Calculated properties

With DFT (PBEsol), we obtain for the band of the wag of NH2 bonded to Al (mixed with the torsion of NH3 bonded to Al; torsion of NH2 bonded to Al; the 4th highest in wavenumber of 4 such; 2 modes per cell) on AlN(0001), with NH2 on three in four of the top Al atoms and NH3 on the rest (1.0 nm² cell) (remark: not checked against measurements; the slab has an unscreened polarization field; rough, from few k-points) an in-plane IR intensity per cell (x + y) of 110 km/mol.
With DFT (r2SCAN), we obtain for Ru migration in bulk Rh (remark: this method missed its lab check; not relaxed in its magnetic state) a Ru–V pair migration energy (Rh sites) of 2.12 eV.
Calculations on the chlorine-gallium pair (Cl_C–Ga_Si) in 4H-CSi (space group No. 186) (4H, charge -1, S=1/2, C_h and Si_h sites, nearly C1-symmetric) with r2SCAN on HSE06 geometries yield a net unpaired spin on all carbon atoms combined of 0.32 electrons, a net unpaired spin on all chlorine atoms combined of 0.02 electrons, a net unpaired spin on all gallium atoms combined of 0.00 electrons and a net unpaired spin on all silicon atoms combined of 0.66 electrons.
With HISS, we obtain for an In vacancy near the interface of HfO2 on In-terminated InAs(001) (3.5 Å into the InAs from interface 2, the lower cation-terminated (001) face of InAs against HfO2, at a site bonded to 4 As) (remark: one site in one model; one charge is only metastable; the defect moves or rebonds away from this site; not converged with the cell's size; the same calculation in HSE06 missed its lab check) a +1/-1 CTL relative to the InAs VBM of 0.77 eV.
Calculations on the gas-phase ion-pair formation e⁻ + LaCl2(OtBu) → LaCl(OtBu)⁺ + Cl⁻ + e⁻ with ωB97M-V//ωB97X-D3(BJ) (remark: not checked against measurements) yield a thermochemical threshold at 0 K of 6.94 eV.
Calculations on the removal of one surface atom as CF(g) on diamond(111), with one H on each top C atom, after adsorbing 1.1 HF per nm² (cell area 0.88 nm²) with HSE06//r2SCAN+rVV10 (remark: not checked against measurements; a rebuilt layer, which a real surface needn't reach; an upper bound; this coverage is unstable against its neighbours, or a lower structure was missed) yield a ΔE_removal at the most favorable site found, with any ligands drawn from the surface of 8.87 eV.
With DFT (r2SCAN), we obtain for an O vacancy with added OH near the interface of nitrided SiO2 on the polar faces of 4H-SiC (0.9 Å into the amorphous SiO2 from interface 1, the Si face, (0001), of 4H-SiC against nitrided SiO2) (remark: one site in one model; a metastable level in HSE06; a lower structure may be missing; the same calculation in HSE06 missed its lab check) an ε(0/-1) − E_VBM, 4H-SiC of 2.48 eV.
Calculations on 1,3-cyclopentadiene on Ni2Al3(10-11) with Al termination with RPBE//rev-vdW-DF2 (remark: the same calculation in rev-vdW-DF2 missed its lab check on binding energies) yield a G_ads (harmonic), 10 Pa, 200 °C of 0.34 eV, a G_ads (harmonic), 10 Pa, 300 °C of 0.62 eV and a G_ads (harmonic), 10 Pa, 400 °C of 0.89 eV.
Calculations on Mo on Ge's site in rutile GeO2 (space group P42/mnm) (net spin 0 μB at charge +2 and 1 μB at charge +1) with DD-r2SCAN yield a trap level E_t − E_v (2+/1+) of 1.12 eV and a trap depth E_c − E_t (2+/1+) of 3.88 eV.
With DFT (r2SCAN), we obtain for the 72 In atoms in amorphous form of In2O3 (quenched sample no. 7, free of defects) (remark: not checked against measurements; a learned potential made the glass) a std dev of initial-state ΔBE(In 1s) over atomic sites of 0.28 eV, an initial-state min(E_B) − ⟨E_B⟩ for In 1s of -0.72 eV and a highest initial-state In 1s binding energy minus the mean for the same atoms of 0.50 eV.
Calculations on one impact of a neutral 50 eV Ar atom on H-passivated Si(111) (one H per top Si) after 5.2 per nm² of H-to-Cl exchange (0° incidence (along the normal), aimed 0.1 Å from the top Si atom, passing an H 1.5 Å above the top at 0.10 Å and an Si at the top at 0.10 Å, slab temperature 0 K, depths from the uppermost host atom, positive into the slab) with r2SCAN molecular dynamics (remark: one trajectory, not a mean) yield an E_kin,slab(t = 23.6 fs) of 18.88 eV, an E_kin,slab(t = 31 fs) of 29.97 eV, an E_kin,slab(t = 148.6 fs) of 4.39 eV, an E_kin,slab(t = 249.8 fs) of 3.03 eV, an E_kin,slab(t = 311.4 fs) of 2.76 eV and an E_kin,slab(t = 390.6 fs) of 2.54 eV.
With LAK on r2SCAN geometries, we obtain for an O atom (bonded to 1 In and 2 Zn; 2.78 Å from the defect) at two interstitial H from a split H2 (charge 0; as one H on metal and a hydroxyl; the metals nearest to either H are Zn at 1.7 Å, Zn at 2.0 Å, In at 2.5 Å, In at 2.6 Å and In at 2.6 Å) in amorphous mixed oxide of indium, gallium and zinc in the atomic proportions 5:1:3 (remark: such values missed their lab check; a learned potential made the glass) a ¹⁷O QCC (C_Q) of 3.21 MHz.
With rev-vdW-DF2//r2SCAN+rVV10, we obtain for the ligand transfer F* + In(CH3)3 → CH3* + InF(CH3)2, which hands CH3 to a top Hf atom (originally bonded to 6 F) on amorphous HfF4 (1.39 nm² cell) (remark: not checked against measurements; one site of one small amorphous model) a ΔE_ads before reaction (negative if bound) of -0.96 eV, a ΔE (separated reactants → separated products) of 0.97 eV, a reaction energy from the separated reactants to the adsorbed products, before desorption of -1.04 eV and a desorption energy (E_des) of the gas-phase product of 2.01 eV.
With DFT (r2SCAN), we obtain for an O atom (bonded to 1 In and 2 Ga; 3.15 Å from the defect) at an O vacancy holding one H (charge -1; as H on metal; the missing O was bonded to 2 In, 1 Ga and 1 Zn; nearest metals Ga at 1.9 Å, Zn at 2.1 Å, In at 2.2 Å, In at 2.4 Å and In at 3.6 Å) in amorphous mixed oxide of indium, gallium and zinc in the atomic proportions 3:2:1 (remark: such values missed their lab check; a learned potential made the glass; it may ionize in a larger cell; metals trap two of the electrons, and in HSE06 such forms are almost never as stable as charge +1; the sign means little, as η is near 1) a ¹⁷O QCC (C_Q) of 4.27 MHz and a quadrupolar asymmetry parameter η_Q of 0.95.
Calculations on tin diffusion via vacancies in CTi (space group No. 225) (on the C sublattice, in a pair with one C vacancy) with DFT (r2SCAN) (remark: not checked against measurements) yield a vacancy–solute binding energy, positive for attraction of 0.09 eV.
With RPBE//rev-vdW-DF2, we obtain for the cleavage of CH3C(O)CHC(CH2)O* into CH3CCHC(CH2)O* and O* on Al/Cu-terminated η2-CuAl(001) (setting with b shortest and a longest) an energy barrier for the surface reaction from the adsorbed initial state of 1.82 eV.